Simulation summary

PBE+D3(BJ) run on Ge3SnSi2N8 in R-3m, no. 166 (remark: doubtful: it includes the strain energy of another functional's geometry) finished: energy of mixing from Ge3Si3N8 and Ge3Sn3N8 in the R-3m structure = 92.15 meV/atom